| Compound | Space group | Case | Method | Remark | Result |
|---|---|---|---|---|---|
| 2H-MoS2 (P63/mmc) with Ta on 4.17% of the Mo sites (7.7×10²⁰ cm⁻³) | - | bulk layered crystal, periodic array of neutral dopants, at the undoped r2SCAN+rVV10 lattice, no spin-orbit coupling | TASK on r2SCAN+rVV10 geometries | not checked against measurements | energy of the conduction valley at K relative to the valley between Γ and K (undoped host) -0.072 eV; change on doping in the energy of the conduction valley at K relative to the valley between Γ and K 0.033 eV |
| 4H-SiC | #186 | magnesium-on-silicon substitution neighboring an interstitial fluorine atom, 4H polytype, charge -1, on the Si site with 4 C at 1.88 to 1.89 Å, atom: F with 1 C at 1.44 Å and 1 Mg at 1.77 Å, part of the defect | r2SCAN meta-GGA | - | F Bader charge q (ground state) -0.75 e |
| zinc-blende InP | F-43m | N on P's site next to interstitial H, charge 0, spin 1/2, about C3v symmetry | PBEsol on HSE06 geometries | - | integrated spin density summed over all H sites 0.18 electrons; integrated spin density summed over all In sites 0.40 electrons; integrated spin density summed over all N sites 0.06 electrons; integrated spin density summed over all P sites 0.37 electrons |
| gaseous Me-amd | - | name: the neutral radical of the N,N'-dimethylacetamidinato ligand | binary-encounter-Bethe (BEB) theory on G0W0 levels//ωB97X-D3(BJ) | not checked against measurements | total ionisation cross section σ<sub>ion</sub> for 10 eV electrons 0.0540 Å²; total ionisation cross section σ<sub>ion</sub> for 12 eV electrons 0.616 Å²; total ionisation cross section σ<sub>ion</sub> for 15 eV electrons 1.87 Å²; total ionisation cross section σ<sub>ion</sub> for 20 eV electrons 5.19 Å²; total ionisation cross section σ<sub>ion</sub> for 30 eV electrons 10.2 Å²; total ionisation cross section σ<sub>ion</sub> for 50 eV electrons 14.4 Å² |
| AlH2(dmap) adsorbed on Al/Cu-terminated η2-CuAl(001) (axes b < c < a) | - | dmap: 1-dimethylamino-2-propoxide | detailed balance with unit sticking on RPBE//rev-vdW-DF2 | the same calculation in rev-vdW-DF2 missed its lab check on binding energies | log10 of the thermal desorption rate constant k<sub>des</sub> in s⁻¹ at 200 °C 4.7; log10 of the thermal desorption rate constant k<sub>des</sub> in s⁻¹ at 300 °C 7.1; log10 of the thermal desorption rate constant k<sub>des</sub> in s⁻¹ at 400 °C 8.8 |
| freestanding (-111)-oriented monoclinic Hf<sub>0.5</sub>Zr<sub>0.5</sub>O<sub>2</sub> (P21/c) thin film with a thickness of 6 cation layers | - | Hf and Zr in alternate planes, with 2 H2O taken up on each face, doped with 1 Ge for Hf per 44 Å² cell, dopants in the second cation layer at the face with the higher vacuum level before doping | r2SCAN+rVV10 | not checked against measurements; sensitive to the arrangement of H; the k-mesh can miss a band edge | ionisation potential at the surface with the higher vacuum level before doping 6.52 eV; ionization energy of the face with the lower pre-doping vacuum level 6.47 eV; χ at the face whose vacuum level was higher before doping 2.52 eV; E<sub>A</sub> at the face with the lower vacuum level prior to doping 2.46 eV; computed energy band gap (counting any surface states) 4.01 eV |
| β-Si3N4(0001) with 6.0 NH2 and 6.0 NH per nm² | - | band of the antisymmetric C-H stretch of CH3 bonded to O (4 modes per cell) at the reacting site after the step N-H* + Si(nPr)(OMe)3 → N-Si(nPr)(OMe)2* + MeOH, 1.5 nm² cell | r2SCAN+rVV10 | not checked against measurements; the product may have lower forms | per-cell infrared absorption intensity for light polarized normal to the surface 18 km/mol |
| the reaction Ir(CH2CHCH2)(CO)3* + O* → Ir(CH2CHCH2)(CO)2* + CO2* on Ir(100) | - | - | r2SCAN+rVV10//rev-vdW-DF2 | the same calculation in rev-vdW-DF2 missed its lab check; only an estimate, as no saddle converged | activation energy E<sub>a</sub> (reference: reactants adsorbed separately) 1.29 eV |
| amorphous In-Zn oxide (In:Zn = 2:1) | - | O atom (bonded to 3 In and 1 Zn; 2.83 Å from the defect) at interstitial H (charge -1; as H on metal; nearest metals Zn at 1.6 Å, Zn at 2.4 Å, In at 2.7 Å, In at 3.3 Å and In at 3.4 Å) | r2SCAN meta-GGA | such values missed their lab check; a learned potential made the glass; usually not the lowest form at this charge | ¹⁷O C_Q 3.47 MHz; quadrupolar asymmetry 0.37 |
| a-GaZnO (Ga:Zn = 5:1) | - | O atom (of a hydroxyl; neighbours Ga at 1.92 Å (which has 5 O), Ga at 1.95 Å (4 O); H at 0.989 Å; 0.99 Å from the defect) at interstitial H (charge +1; as a hydroxyl; nearest metals Ga at 2.4 Å, Ga at 2.4 Å, Ga at 2.4 Å, Ga at 2.5 Å and Ga at 2.9 Å), broadening of 1 eV, energy axis shifted so the ZnO peak matches experiment | LAK with a full core hole on r2SCAN geometries | not checked against measurements; a learned potential made the glass | O K-edge XAS cross section at the maximum of the sole peak 1.55 Mb |
| Si | - | interstitial nitrogen atom neighboring an interstitial oxygen atom, spin magnetic moments of 1 and 0 μB in charge states 0 and -1, respectively | HSE06 hybrid DFT | one charge is never the lowest (negative U); such barriers missed their lab check, and real ones can be far lower | electron capture barrier E<sub>b</sub> (classical, CCD, initial charge state q = 0) 0.01 eV; Marcus barrier height for electron trapping at the defect with charge 0 0.01 eV; Marcus barrier for hole capture in charge state -1 0.78 eV |
| rhombohedral BaTiO<sub>3</sub> | #160 | iridium-on-titanium substitution, chemical potentials referenced to the elemental phases | HSE06 hybrid DFT | a hybrid suits this metal reservoir poorly; not checked against measurements | energy of formation for net charge 0 with the electron chemical potential at the VBM 7.98 eV; energy of formation for net charge -1 with the electron chemical potential at the VBM 9.96 eV |
| V_S near the a-HfO<sub>2</sub>/1L-MoS<sub>2</sub> interface | - | 1.5 Å into the monolayer MoS2 from interface 2, total charge +1, reaction: H in the S vacancy → the vacancy + H on a nearby anion | HSE06+D3(BJ) | one path at one site in one model; not checked against measurements | activation barrier in the forward direction 1.71 eV |
| the intermediate in the aqueous cleavage of the Ga-N bond of GaCl2(H2O)-NHGa(OH)2(H2O) (a cluster model of GaN) by H3PO4 | - | 3 further explicit waters, etchant at 1 mol/L, a path on which the metal first binds the new group; at this point: with the bond whole and a new group other than water on the metal | B3LYP-D4/C-PCM | - | Ga-N bond distance (bond to the leaving group) 1.953 angstrom |
| near-interface Ga dangling bond backed by three N, SiO<sub>2</sub> on the polar faces of Al<sub>0.25</sub>Ga<sub>0.75</sub>N | - | 0.6 Å into the Al0.25Ga0.75N from interface 1, the metal face, (0001), of Al0.25Ga0.75N against SiO2, total charge 0, reaction: among the atoms of Ga• + NH3, a step that breaks N-H and forms Ga-H | RPBE | one path at one site in one model; not checked against measurements | reaction energy, ΔE 1.36 eV |
| cubic Sc<sub>2</sub>O<sub>3</sub> | - | zirconium-on-scandium substitution neighboring a scandium vacancy, Q = -2 e, one Sc site with CN = 6, d(Sc–O) = 2.12 Å, the other with CN = 6, d(Sc–O) = 2.08–2.16 Å | r2SCAN meta-GGA | such values missed their lab check | initial-state chemical shift of the oxygen 1s binding energy for one atom 3.1 Å from the centre of the defect, referenced to the perfect lattice -0.20 eV; initial-state chemical shift of the oxygen 1s binding energy for one atom 3.6 Å from the centre of the defect, referenced to the perfect lattice -0.13 eV; initial-state chemical shift of the oxygen 1s binding energy for one atom 3.7 Å from the centre of the defect, referenced to the perfect lattice -1.14 eV; initial-state chemical shift of the oxygen 1s binding energy for one atom 3.8 Å from the centre of the defect, referenced to the perfect lattice -1.14 eV |
| amorphous 2:3:1 indium-gallium-zinc oxide | - | Ga atom (bonded to 4 O; 3.55 Å from the defect) at an O vacancy (charge +2; the missing O was bonded to 1 In and 2 Ga; nearest metals Ga at 1.9 Å, Ga at 2.3 Å, In at 2.5 Å, In at 3.0 Å and Ga at 3.2 Å) | HSE06 on r2SCAN geometries | such values missed their lab check; a learned potential made the glass | C_Q(⁷¹Ga) -19.5 MHz |
| zinc-blende CdTe | F-43m | Ge on Cd's site, net spin 0 μB at charge +2 and 1 μB at charge +1 | HSE06 hybrid DFT | - | (2+/+) double donor level above the valence band 0.53 eV; (2+/+) double donor level below the conduction band 0.99 eV |
| surface-hydroxylated m-HfO<sub>2</sub>(001) (7.6 OH_br/nm²) | - | C atom (in C12H29N3Ta; bonded to 3 H and C; one of 7 alike) of the adsorbed product of the step O-H* + Ta(NtBu)(NEt2)3 → O-Ta(NtBu)(NEt2)2* + HNEt2, adsorption density 0.95 nm⁻² | PBEsol ΔSCF on r2SCAN+rVV10 geometries | its lab check passed, but had no case like this; the product may have lower forms | C 1s binding energy (referenced to the vacuum level of the adsorbate-free surface, calibrated to one measured line) 289.53 eV |
| a-GaZnO (Ga:Zn = 1:1) | - | Zn atom (bonded to 4 O at 1.89 to 1.99 Å), quenched, defect-free, sample ID 3 | LAK on r2SCAN geometries | such values missed their lab check; a learned potential made the glass | zinc-67 quadrupolar coupling C_Q -10.4 MHz |
| hydroxylated In<sub>2</sub>O<sub>3</sub> (bixbyite) (111), 3.4 bridging OH/nm^2 | - | reaction O-H* + O-In(OH)2* → (O)2In(OH)* + H2O (condensation; following O-H* + InMe3 → O-InMe2* + CH4 and then O-InMe2* + H2O → O-InMe(OH)* + CH4 and then O-InMe(OH)* + H2O → O-In(OH)2* + CH4; the grafted In is bonded to one O and one OH of the surface), 1.78 nm² surface cell | r2SCAN+rVV10 | not checked against measurements | energy of reaction to the separated products, best of the sites examined 1.39 eV |
| hydroxylated α-Al<sub>2</sub>O<sub>3</sub> (0001) with a bridging OH density of 15.3 nm⁻² | - | reaction O-H* + (O)2InMe* → (O)3In* + CH4 (later ligand exchange; following O-H* + InMe3 → O-InMe2* + CH4 and then O-H* + O-InMe2* → (O)2InMe* + CH4; the grafted In is bonded to two O and one OH of the surface), 1.37 nm² supercell | r2SCAN+rVV10 | - | energy of the slab's highest occupied state with respect to vacuum prior to reaction -5.42 eV; E<sub>LUMO</sub> of the slab vs. vacuum (before the step) -0.85 eV; Δμ<sub>z</sub> per cell at the TS relative to the surface before reaction (z along the outward normal) 0.09 e Å |
| adsorbed AlCl3 on Al3Sc(111) (mixed Al/Sc termination, Br precoverage 7.7 nm⁻²) | - | 1.16 nm² cell | rev-vdW-DF2 | this method missed its lab check on clean surfaces; it binds differently on the clean surface | adsorption energy relative to that on the clean surface (positive = destabilized) 1.18 eV |
| ZnSe | - | aluminum-on-zinc substitution neighboring an indium-on-zinc substitution, charge 0, Cs symmetry, local vibrational mode: the 2nd highest of 3 | RPBE at r2SCAN's lattice | - | ω<sub>harm</sub> (64-site cell, 1 k-point) 334 cm⁻¹ |